DFT results

The reaction Ga* + 3 F* + 2 CO(g) → Ga vacancy + GaF3(CO)2(g) at a top Ga atom (originally bonded to 5 F) on GaF3(01-12) slab at its fivefold-coordinated site (2.01 nm² surface cell) was studied in ωB97M-V//r²SCAN+rVV10 (remark: not checked against measurements), where its overall energy of reaction per atom etched equals 3.71 eV.
Within HSE06-D3(BJ)//r²SCAN+rVV10, the reaction Hf* + 4 F* + 3 Ga(NMe2)3(g) → Hf vacancy + HfF(NMe2)3(g) + 3 GaF(NMe2)2(g) at a top Hf atom (originally bonded to 6 F; already out on the surface, 6.3 Å from its lattice site) on fluorinated monoclinic HfO2(-111), with 18.3 F per nm² (in a rebuilt form of the surface, 1.31 nm² cell) (remark: r2SCAN+rVV10 missed its lab check on which materials etch; the last uptake includes an O atom's return to its site; the surface has many rebuilt forms, and lower ones may exist; the surface is metastable, as it has a lower form) is found to have an overall energy of reaction per atom etched of 3.68 eV.
Within r²SCAN+rVV10, the reaction La* + 3 Cl* + iPrOH(g) → La vacancy + LaCl2(OiPr)(g) + HCl(g) at a top La atom (originally bonded to 8 Cl) on LaCl3(10-10) (1.96 nm² cell) (remark: this method missed its lab check on which materials etch) is found to have an overall energy of reaction per atom etched of 5.35 eV.
The reaction Al* + 3 F* + NMe3(g) → Al vacancy + AlF3(NMe3)(g) at a top Al atom (originally bonded to 6 F) on α-AlF3(01-12) at its sixfold-coordinated site (1.92 nm² surface cell) was studied in RPBE//r²SCAN+rVV10 (remark: not checked against measurements), where its overall energy of reaction per atom etched equals 1.82 eV.